rhombohedral ordered GaTe₀.₅Se₀.₅ (space group R3m), 2D sheet, layer count 2
functional: revPBE+D3(BJ)
directionally averaged hole effective mass (harmonic mean): 0.210 m_e

orthorhombic ZrTiGe₂Si₂(110) surface (space group F222), film thickness 4.3 Å
functional: r²SCAN+rVV10
WF: 4.35 eV

monoclinic SnGeSi(001) surface (space group C2/m), d_slab = 10.6 Å, hydrogen termination
functional: DFT-PBEsol
nucleus-to-nucleus film thickness excluding hydrogen atoms: 10.12 Å
smallest separation between two non-hydrogen atoms: 2.343 Å

tetragonal Li₂Zn₂AsP (space group P-4m2)
functional: PET-OMAD-S (machine-learned potential)
bulk modulus B: 62 GPa

rhombohedral ordered InP₀.₅Sb₀.₅(11-20) surface (space group R3m), film thickness 8.8 Å
functional: DFT-PBE
IP: 4.72 eV

monoclinic YNbO₄, N dopant on an O site (NO) (4-fold site), 3.12% N doping
functional: DFT-r2SCAN
unit-cell parameter a: 7.070 Å
b: 11.01 Å
c-axis lattice parameter: 5.075 Å
average distance from the dopant atom to the nearest neighboring atom: 1.967 Å
change in average atomic volume: 0.301 %

hexagonal Sn(0001) surface (space group P6₃/mmc), d_slab = 15.1 Å, hydrogen termination
functional: DFT-r2SCAN
IP: 4.59 eV

rhombohedral ordered RuGe₀.₂₅Sn₀.₇₅ (space group R3)
functional: MACE-MPA-0 (machine-learned potential)
atomic volume: 16.7 Å³ per atom